Calculated properties

Formula & Space group & System & Theory & Remark & Result \\
\hline
decomposition of adsorbed Co(CH$_{2}$CHCH)(CO)$_{3}$ to adsorbed Co(CO)$_{3}$ and adsorbed CH$_{2}$CHCH on Al/Co-terminated CoAl(110) & - & - & optB88-vdW//rev-vdW-DF2 & this method puts whole depositions too far uphill; the program warned about an electronic state & ΔE of reaction with adsorbates at infinite separation -0.04 eV \\
Zr$_{3}$Cu$_{4}$Si$_{2}$ & P$\bar{6}$2m & after r2SCAN structural relaxation & PBEsol + Boltzmann transport with a constant mean free path & not checked against measurements & transverse ordinary magnetoresistance Δρ/ρ$_{0}$ (three-axis mean, B × mean free path = 100 T·nm) 2.4 %; transverse ordinary magnetoresistance Δρ/ρ$_{0}$ (three-axis mean, B × mean free path = 1000 T·nm) 73 %; longitudinal orbital magnetoresistance Δρ/ρ at Bℓ = 100 T nm, averaged over three axes 0.82 %; longitudinal orbital magnetoresistance Δρ/ρ at Bℓ = 1000 T nm, averaged over three axes 12 % \\
electron-induced heterolytic cleavage IrFCl$_{2}$ → IrFCl⁺ + Cl⁻ in the gas phase & - & - & B2GP-PLYP-D3(BJ)//ωB97X-D3(BJ) & not checked against measurements & 0 K thermochemical limit for the reaction 9.15 eV \\
bare TiN(100) vs. a-SiO$_{2}$, σ(OH) = 4.1 nm⁻² & - & initial uptake of (1-ethyl-1,4-cyclohexadiene)(ethylbenzene)ruthenium after the inhibitor butylphosphonic acid (100 Pa; a full layer wherever it stays), gas-phase precursor at a pressure of 10 Pa & transition-state theory on rev-vdW-DF2//r2SCAN+rVV10 (no better than guessing on published processes) & this method missed its lab check on sticking probabilities; first steps on ideal surfaces, not a film's selectivity; one patch of a glass that a learned potential made; the reference surface relaxed to a lower form; the slab has a lower form; this approach missed its lab check on selectivity; uptake on SiO2 may be too low; uptake on TiN(100) may be too low & log₁₀(r(TiN(100))/r(SiO$_{2}$)), T = 150 °C -75.6; log₁₀(r(TiN(100))/r(SiO$_{2}$)), T = 250 °C -62.2; log₁₀(r(TiN(100))/r(SiO$_{2}$)), T = 350 °C -53.0 \\
clean (100) surface of TiN & - & reaction [C5H7O2]* + Zr(NMe2)4 → NMe2* + [C5H7O2]Zr(NMe2)3* (Zr(NMe2)4 = tetrakis(dimethylamido)zirconium) at a full inhibitor layer of acetylacetone (enol) (bound by Hacac → C5H7O2* + ½ H2; 3.4 per nm²), less one molecule per cell,, 1.78 nm² supercell & r2SCAN+rVV10 & not checked against measurements & apparent barrier (transition state vs. separated reactants) 0.48 eV; surface reaction barrier starting from the adsorbed state 1.26 eV \\
wurtzite ZnO & P63mc & Si on Zn's site next to a vacancy of Zn, charge +2, spin 1, about Cs symmetry, nucleus: Zn with 4 O at 1.93 to 2.01 Å, 2.01 Å from the atom with the most spin, mean of 2 alike & r2SCAN on HSE06 geometries & - & quadrupole coupling constant of ⁶⁷Zn 11.2 MHz; site spin magnetisation (Voronoi-cell integration) 0.016 electrons \\
bare NiSi(010), in the setting Pnma, whose b is the shortest axis & - & surface Si atom (bonded to 4 Ni and Si, and to Si of the adsorbate; 0.1 Å above the adsorbate-free surface's top heavy atom) beside reacted SiHCl3 (split into Cl2HSi (on Ni and Si) and Cl (on Si)), coverage 0.89 per nm² & PBEsol ΔSCF on r2SCAN+rVV10 geometries & its lab check passed, but had no case like this; the thin slab distorts; the surface is metastable, as it has a lower form; other products may be lower & Si 2p3/2 binding energy (referenced to the Fermi level, calibrated to one measured line) 99.41 eV; Si 2p3/2 CLS relative to the substrate component -0.36 eV \\
non-crystalline In–Ga–Zn oxide with [In]:[Ga]:[Zn] = 2:1:1 & - & In atom (bonded to 6 O; 2.61 Å from the defect) at interstitial H (charge +1; as a hydroxyl; nearest metals Zn at 2.2 Å, Ga at 2.4 Å, Zn at 2.4 Å, In at 2.6 Å and In at 2.8 Å) & r²SCAN & such values missed their lab check, which had only other elements; a learned potential made the glass & quadrupole coupling constant C_Q of ¹¹⁵In 96 MHz; asymmetry parameter of the nuclear quadrupole interaction 0.61 \\
HfI$_{4}$ on β-Si$_{3}$N$_{4}$(0001) with 6.0 F and 6.0 NH per nm² & - & molecularly adsorbed at 0.67 per nm² & RPBE-D3//r2SCAN+rVV10 & not checked against measurements & adsorption energy, negative when adsorption is favourable -0.55 eV \\
wurtzite AlN & P63mc & Mo on Al's site & DD-RSH-CAM & - & shortest Mo–N separation, defect charge 0 2.05 Å; off-centre displacement of the Mo atom at charge 0 0.14 Å; shortest Mo–N separation, defect charge -1 2.11 Å; off-centre displacement of the Mo atom at charge -1 0.09 Å; shortest Mo–N separation, defect charge -2 2.18 Å; off-centre displacement of the Mo atom at charge -2 0.17 Å \\
wurtzite AlN with 12.5% Ca and 12.5% Si on the cation sublattice & - & zero pressure, one Al$_{36}$Ca$_{6}$Si$_{6}$N$_{48}$ SQS & PBEsol & the same calculation in r2SCAN+rVV10 missed its lab check & electronic dielectric constant in the basal plane 4.82; ε$_{∞}$ parallel to c 4.97 \\
AlAs & - & point defect $\mathrm{H_{i}}$, defect charge of -1 & PBEsol & - & H-Al bond length (2 nearest Al atoms) 1.90 Å; H–Al bond-stretching stiffness for each of the 2 Al atoms closest to H 0.9 eV/Å²; d(H–Al) for the 3rd–4th nearest Al atoms 2.60 Å; spring constant for stretching between hydrogen and the 3rd to 4th closest aluminum atoms -0.6 eV/Å²; d$_{NN}$(H–As) 2.80 Å; spring constant for stretching between hydrogen and the closest arsenic atom 1.4 eV/Å² \\
indium at the coincidence-lattice interface of copper (111) with the nitrogen-terminated (0001) face of WC-type TaN & - & on the most strongly compressed Cu site, 0.66 nm²/solute, 4:3 matched surface cells, rotated 30°, TaN strained by -0.6%/-0.6% & r²SCAN & not checked against measurements; an idealized interface, with no sites tried inside the TaN & solute binding energy relative to a substitutional site in bulk Cu, negative if bound 0.46 eV \\
gaseous tetrakis(ethylmethylamido)titanium (Ti(NEtMe)4) & - & Ti atom (bonded to 4 N), free molecule & r2SCAN ΔSCF on r2SCAN+rVV10 geometries & less sure for a transition metal in a compound & E$_{B}$(Ti 2p3/2) − E$_{B}$(Ti 2p3/2 of Ti bonded to 4 Cl in gas-phase TiCl$_{4}$) -4.49 eV; ΔBE_initial(Ti 2p3/2) vs. Ti bonded to 4 Cl in TiCl$_{4}$(g) -3.90 eV; final-state effect on the Ti 2p3/2 core-electron binding energy shift from Ti bonded to 4 Cl in gaseous TiCl$_{4}$ -0.59 eV \\
the gas-phase dissociative electron attachment e⁻ + BMe(NMe3) → B(NMe3) + CH3⁻ & - & - & PBE0-D3(BJ)//ωB97X-D3(BJ) & not checked against measurements & 0 K thermochemical limit for the reaction 3.54 eV \\
thermal ALD of Rh on Rh(211) from Rh(C2H4)2Cp, then O3 & - & doses: 10 Pa for 2 s then 100 Pa for 10 s, with 5 s purges & a mean-field microkinetic model on r2SCAN+rVV10//rev-vdW-DF2 (worse than guessing on published processes) & this model missed its lab check; every site acts as a step edge in the model; the precursor already loosens a ligand as it lands; the model has no sink for the precursor's carbon, so any that stays limits growth; no sign that the precursor is stable; saturation is unsure, as dense layers rebuild the surface; the slab's lower magnetic state isn't used & atomic layer deposition window, upper temperature (scanned 50–400 °C) 400 °C \\